{"formula": "Os6BSi2", "sg": "P-62m", "xc": "PBEsol+SOC", "theoretical band gap [eV]": 0.00}
{"formula": "Ge8SiC7", "sg": "P3m1", "case": "(0001) in-plane biaxial strain of +0.8%", "xc": "GFN1-xTB (tight binding)", "remark": "doubtful: it relaxed to a cell whose proportions differ from the given one's by over 8%", "theoretical band gap [eV]": 0.00}
{"formula": "Ti2ZrMoSe8", "sg": "C2/m", "case": "(100) in-plane biaxial strain of +1.5%", "xc": "DFT-HSE06", "theoretical band gap [eV]": 0.00}
{"formula": "Cu2SnTe3", "sg": "Imm2", "case": "at a pressure of 2 GPa", "xc": "DFT-HSE06", "remark": "doubtful", "theoretical band gap [eV]": 0.30}